Calculations on cubic AgSe3 in #229 with PBE yield an E_f of 0.04 eV atom⁻¹.

With SevenNet-0 (machine-learned potential), we obtain for hexagonal Hf3Co3Ge2Si in #174 an E_f of -0.71 eV atom⁻¹.